Computed values

r²SCAN on r²SCAN+rVV10 geometries run on amorphous HfO2 with 6.7 OH per nm², F atom (in C2F3O2; bonded to C; one of 3 alike) of reacted CF3COOH (split into C2F3O2 (on Hf) and H (on O)), coverage 0.84 per nm² (remark: one small patch, and a learned potential made the glass; other products may be lower) finished: Bader charge on F in the ground state = -0.66 e, final-state partial charge on F from Bader analysis, including the charge of the core hole = 0.08 e, ΔN_Bader of the adsorbate (core-hole state minus ground state, overestimates charge transfer) = 0.09
PBE0-D3(BJ) run on gas-phase reaction AlCl(NH2)2 → Al(NH2)2 + Cl finished: Al-Cl internuclear distance to the outgoing ligand in the undissociated reactant = 2.097 Å, sum of Wiberg-Mayer bond orders to the leaving ligand = 0.92, inverse compliance constant of the breaking bond = 254 N/m, q_Bader(leaving ligand) in the reactant = -0.83 e, unrelaxed electronic dissociation energy = 507 kJ mol⁻¹
r²SCAN+rVV10 run on one H2O molecule on free-standing monolayer 1H-MoS2 with two S vacancies, one in each face and as close as they can be (remark: r2SCAN+rVV10 missed its lab check on the few such cases measured; one such state, which may not be the lowest) finished: energy relative to the free gas (dissociated and chemisorbed) = -1.95 eV
ωB97M-V/C-PCM//B3LYP-D4 run on H2O2-mediated Si–O bond scission in the SiO2 model cluster Si(OSiH3)2F-OSiH3 in water without cleavage of the etchant's O–O bond, with 3 extra explicit water molecules and 1 M etchant, via an associative route other than the lowest route identified (remark: this method missed its lab check) finished: activation free energy at 25 °C (largest rise from the reactants or any earlier minimum) = 85.1 kJ mol⁻¹
DFT-r2SCAN run on SiO2 on fully strained Si0.75Ge0.25(110) (a∥ = a_Si), Si dangling bond (backed by three Si, a centre of the Pb family) with added F near the interface, in the Si0.75Ge0.25, 1.0 Å away from interface 1 (remark: one site in one model; shallow levels aren't counted; a lower structure may be missing) finished: stable charge state q for EF anywhere in the Si0.75Ge0.25 band gap = 0.00 e
B2GP-PLYP-D3(BJ)//ωB97X-D3(BJ) run on the gas-phase dissociative ionization e⁻ + GaMe(NHMe) → GaMe⁺ + NHMe + 2 e⁻ (remark: not checked against measurements) finished: thermochemical threshold Eth(0 K) = 9.63 eV
BEEF-vdW on rev-vdW-DF2 geometries run on adsorbate-free Cu(100) surface, ordered monolayer of the thiol C11H24OS (R-SH → RS* + ½ H2, R = 11-hydroxyundecyl), molecular coverage 3.94 nm⁻², 1 per periodic cell (remark: this kind of calculation missed its lab check; without the metal adatoms that real thiolates bind; such changes were mostly too negative) finished: work function shift ΔΦ on coating = -1.41 eV
BEEF-vdW on rescaled rev-vdW-DF2 geometries run on O out-diffusion at the Ni/Si-terminated NiSi(111) surface, axes b < a < c, 1.3 O atoms/nm², from its most stable site up to 2.15 Å deep to that on the surface (remark: not checked against measurements; a host atom moved far off its site; metastable, as a structure with a displaced host atom lies over 1 eV lower; the saddle leads to a state with a displaced host atom) finished: overall activation energy (no ZPE) = 0.08 eV
DD-PBE0 on r²SCAN+rVV10 geometries run on Be-alloyed rock-salt MgO containing 3 Be in place of Mg per 16 formula units, most stable of the configurations tested, unstressed, monoclinic Cm (remark: not checked against measurements) finished: computed energy band gap = 7.77 eV
rev-vdW-DF2 run on CH2CH* fragmentation step giving CH2* + CH* on an Mo(321) slab (remark: this method missed its lab check; the barrier may be too low, as DFT didn't follow the whole path) finished: activation energy (Ea) relative to the adsorbed reactant state = 0.80 eV
DFT-HSE06 run on alpha-quartz silicon dioxide (P3221), Si self-interstitial (Si_i), spin-polarized, total moment 0 μB at charge state +2 and 1 μB at charge state +1, not the lowest-energy structure but a metastable one at charge state +1 (remark: other motions may carry the capture; one vibration describes it poorly; such barriers missed their lab check, and real ones can be far lower) finished: ΔEb for h⁺ capture (Marcus), initial charge state +1 = 1.64 eV
scalar-relativistic CCSD(T) run on an isolated pair of neutral Ga and Ge atoms, lowest electronic state found, head-on collision, by centre-of-mass energy (remark: not checked against measurements) finished: distance of closest approach r0 at E = 1 eV = 1.812 Å, distance of closest approach r0 at E = 3 eV = 1.699 Å, distance of closest approach r0 at E = 10 eV = 1.494 Å, distance of closest approach r0 at E = 30 eV = 1.261 Å, distance of closest approach r0 at E = 100 eV = 1.004 Å, distance of closest approach r0 at E = 300 eV = 0.798 Å
DFT (LDA) run on wurtzite GaN with 8.33% In on the cation sublattice, film orientation (0001), -1% biaxial strain, Ga44In4N48 simulation cell, one quasi-random structure (remark: not checked against measurements) finished: thickness-mode electromechanical coupling coefficient kt² = 1.4 %
HSE06-D3(BJ)//r²SCAN+rVV10 run on a-Al2O3 with 7.2 F/nm², ligand transfer F* + HCl → Cl* + HF, which hands Cl to a top Al atom (originally bonded to 2 O and 2 F), 1.11 nm² surface cell (remark: r2SCAN+rVV10 missed its lab check on barriers; a lower path may exist; one patch of a glass that a learned potential made; the barrier may be largely the molecule's release from another site; the surface is metastable, as it has a lower form) finished: activation energy Ea, referenced to the adsorbed state = 0.73 eV, transition state energy with respect to the separated reactants = 0.14 eV, barrier for the reverse step, starting from the adsorbed products = 0.39 eV, overall barrier including desorption (largest rise from any state to a later one) = 0.73 eV
r²SCAN+rVV10 run on otherwise clean Si (001)-2×1 surface with +3.0% in-plane lattice strain, reaction SiH2Cl* → SiHCl* + H* (decomposition of an adsorbed fragment; the group's H moves to a surface Si atom that is three or more bonds from its site, and its Si atom bonds to a surface Si atom that is two bonds from its site) at the two atoms of one dimer (Si-SiH2Cl and Si-Cl), 2.51 nm² surface cell (remark: not checked against measurements; a bare dimer is flat rather than buckled in some state; on this stretched face a flat dimer may be lower) finished: reaction energy, E(products) − E(reactants) = -0.93 eV, best-site reaction energy to the product, among the sites sampled = -1.00 eV
RPBE ΔSCF on r²SCAN+rVV10 geometries run on bare W(110) slab, surface W atom (bonded to 10 W, and to Al of the adsorbate; level with the adsorbate-free surface's top heavy atom; one of 2 alike) beside reacted AlMe2Cl (split into C2H6Al (on W) and Cl (on W)), surface coverage 0.88 nm⁻² (remark: its lab check passed, but had no case like this; other products may be lower) finished: binding energy Eb of the tungsten 4f7/2 level with respect to the Fermi energy after calibration to one experimental line = 31.04 eV, W 4f7/2 binding energy shift relative to the substrate peak = -0.35 eV
harmonic transition-state theory on optB88-vdW//rev-vdW-DF2 run on Zn(C2H5)F* → Zn(C2H5)* + F* on Rh(111) (remark: the same calculation in rev-vdW-DF2 missed its lab check on barriers) finished: log10(k1/s⁻¹), forward step, T = 200 °C = 10.3, log10(k1/s⁻¹), forward step, T = 300 °C = 10.8, log10(k1/s⁻¹), forward step, T = 400 °C = 11.1, base-10 logarithm of the per-site reverse rate constant in s⁻¹ at 300 °C and unit coverages = 12.1, base-10 logarithm of the reactive sticking coefficient at 300 °C = 0.0
r²SCAN-D4//ωB97X-D3(BJ) run on gaseous CuCl(PH3), name: chloro(phosphine)copper (remark: not checked against measurements) finished: vertical ionization potential = 9.13 eV, adiabatic electron affinity (AEA) = 0.30 eV, vertical detachment energy of the anion = 0.85 eV
DLPNO-CCSD(T)/CBS//B3LYP-D4 plus ωB97M-V/SMD solvation run on the aqueous cleavage of the Si-Sn bond of SiH3-SnH3 (a cluster model of SiGeSn) by F⁻, 3 further explicit waters, etchant at 1 mol/L, associative path (remark: this method missed its lab check; the change with temperature is unreliable) finished: decadic logarithm of the Eyring–Polanyi rate per bond in s⁻¹ at 80 °C with etchant at 1 mol dm⁻³ = 1.3
harmonic transition-state theory on optB88-vdW//rev-vdW-DF2 run on cleavage of iodine from surface-bound SiI4, with SiI3 and I both staying adsorbed, on NiSi2(111) terminated by silicon (remark: the same calculation in rev-vdW-DF2 missed its lab check on barriers; an adsorbate has partly split) finished: log10(k1/s⁻¹), forward step, T = 200 °C = 11.7, log10(k1/s⁻¹), forward step, T = 300 °C = 11.7, log10(k1/s⁻¹), forward step, T = 400 °C = 11.8
RPBE ΔSCF on r²SCAN+rVV10 geometries run on bare TiN(100) surface, surface Ti atom (bonded to 5 N, and to N of the adsorbate; 0.1 Å below the adsorbate-free surface's top heavy atom) beside intact adsorbed Zr(NMe2)4, surface coverage 0.86 nm⁻² (remark: its lab check passed, but had no case like this) finished: Ti 2p3/2 binding energy shift relative to the substrate peak = -0.10 eV
r²SCAN+rVV10 run on Ru(0001)-p(2×2)-O (θ = 1/4, hcp sites), surface Ru atom (bonded to O and 9 Ru, and to F of the adsorbate; 1.2 Å below the adsorbate-free surface's top heavy atom; one of 3 alike) beside reacted NF3 (split into FN (on Ru) and 2 × F (on Ru)), surface coverage 0.99 nm⁻² (remark: other products may be lower) finished: d_Ru-O = 2.01 Å, smallest bonded Ru–Ru distance = 2.56 Å, longest Ru–Ru bond length = 2.84 Å, surface–adsorbate Ru–F bond length = 2.23 Å
DFT-r2SCAN run on amorphous In-Ga-Zn oxide (In:Ga:Zn = 2:2:1), In atom (with a share of the trapped electrons; neighbours O at 2.20, 2.21, 2.24 and 2.25 Å; nearest metal In at 2.85 Å; 3.6 Å from the defect) at interstitial H (charge -1; as a hydroxyl; nearest metals Ga at 2.4 Å, In at 2.6 Å, In at 2.6 Å, In at 2.6 Å and In at 2.9 Å) (remark: not checked against measurements; a learned potential made the glass; it may ionize in a larger cell; metals trap two of the electrons, and in HSE06 such forms are almost never as stable as charge +1; without the cell's charged background, about 0.2 eV higher per unit of positive charge; with the core hole its sign may differ) finished: In 1s binding energy shift in the initial-state approximation, relative to the In mean in the pristine film = 0.00 eV, initial-state In 1s core-level binding energy shift relative to the same atom in the defect-free structure = -0.09 eV
r²SCAN+rVV10 run on In on B's site beside a vacancy of N in free-standing monolayer h-BN (remark: the conduction band edge is a weakly bound state; such values missed their lab check) finished: trap depth Ec − Et (+1/0) = 4.16 eV, trap depth Ec − Et (0/−1) = 2.26 eV
scalar-relativistic r²SCAN run on isolated neutral Sb–Os diatomic system, lowest state found, φ defined by V(r) = (Z_1Z_2e²/4πε_0r)φ(r) (remark: not checked against measurements; lacks spin-orbit coupling, which matters here) finished: screening function of the repulsive pair potential at 1.1 Å = 0.00386, screening function of the repulsive pair potential at 1.2 Å = 0.00272, screening function of the repulsive pair potential at 1.3 Å = 0.00192, screening function of the repulsive pair potential at 1.4 Å = 0.00133, screening function of the repulsive pair potential at 1.5 Å = 0.000906, screening function of the repulsive pair potential at 1.6 Å = 0.000589
r²SCAN-D4/SMD//B3LYP-D4 run on the aqueous oxidation of the Si-H bond of Si-H at a corner of a ten-atom cage cut from silicon and capped with H, as on a (111) face (a cluster model of silicon) by HO2⁻, 3 further explicit waters, etchant at 1 mol/L, multistep oxidation (remark: this method missed its lab check) finished: Gibbs free energy of the reactant complex relative to the separated reactants at 25 °C = 17.9 kJ mol⁻¹, Gibbs free energy of the first transition state (Si-O bond formation) relative to the separated reactants at 25 °C = 31.0 kJ mol⁻¹, Gibbs free energy of the intermediate (adduct) relative to the separated reactants at 25 °C = 16.6 kJ mol⁻¹, ΔG‡ of TS2 measured from the separated reactants at 25 °C (H–O formation with Si–H and O–O scission) = 39.0 kJ mol⁻¹, ΔGPC relative to isolated reactants (T = 25 °C) = -410.5 kJ mol⁻¹
DFT-r2SCAN run on amorphous InGaZnO4 of low density (4.75 g/cm³), O atom (of a hydroxyl; neighbours Zn at 2.21 Å (which has 4 O), In at 2.26 Å (6 O), In at 2.43 Å (6 O); H at 0.973 Å; 0.97 Å from the defect) at interstitial H (charge +1; as a hydroxyl; nearest metals Zn at 2.6 Å, In at 2.6 Å, In at 2.7 Å, Ga at 3.3 Å and Ga at 3.6 Å) (remark: not checked against measurements; a learned potential made the glass; includes a lasting rearrangement of the glass; without the cell's charged background, about 0.2 eV higher per unit of positive charge; with the core hole its sign may differ) finished: O 1s binding energy shift in the initial-state approximation, relative to the O mean in the pristine film = 1.06 eV, initial-state O 1s core-level binding energy shift relative to the same atom in the defect-free structure = 1.36 eV
rev-vdW-DF2 run on bare wurtzite ZnO(10-10), ordered monolayer of the thiol C18H38S (R-SH → RS* + H*, R = octadecyl, H* on a surface anion), 2.98 molecules per nm², 1 per cell (remark: this kind of calculation missed its lab check; such changes were mostly too negative) finished: change in work function after coating, taken as the vacuum-level step with band bending neglected = -1.18 eV
r²SCAN+rVV10 run on organosilicate glass (SiCOH) with one methyl group to each Si (remark: the glass is a bond-switching model) finished: mass-to-volume ratio = 1.50 g/cm3
HSE06 on r²SCAN geometries run on amorphous In-Ga-Zn-O (In:Ga:Zn = 10:1:1), O atom (bonded to 3 In and 1 Zn; 3.64 Å from the defect) at an O vacancy (charge 0; the missing O was bonded to 2 In and 1 Zn; nearest metals In at 1.7 Å, In at 1.9 Å, Zn at 2.1 Å, In at 3.4 Å and In at 3.5 Å) (remark: such values missed their lab check; a learned potential made the glass; it may ionize in a larger cell) finished: ¹⁷O NMR quadrupolar coupling parameter C_Q = 2.08 MHz
DFT-r2SCAN run on O at the coincidence interface of Mo(110) with N-terminated TiN(111), most stable site, one solute atom per 0.98 nm², matched at 14:13 surface cells, rotated by 0.8°, TiN strained by 0.2% and -2.7% (remark: an idealized interface, with no sites tried inside the TiN) finished: smallest O-Mo spacing around the O solute = 2.04 Å, smallest O-N spacing around the O solute = 2.72 Å, Bader charge of the oxygen solute = -1.26 e, Voronoi atomic volume of segregated O = 10.0 Å³
rev-vdW-DF2 run on MoBr4(ad) → MoBr3(ad) + Br(ad) on β-Mo2N(001) (Mo/N-terminated) (remark: it probably has a faster way to split; a reactant or product has no intact minimum) finished: Mo-Br bond length in the transition state (breaking bond) = 2.85 Å, magnitude of the imaginary frequency at the transition state in the rigid-slab approximation = 29 cm-1, net adsorbate charge at the transition state from Bader analysis = -1.12 e, ΔE_ZPE‡ for the forward reaction = -0.02 eV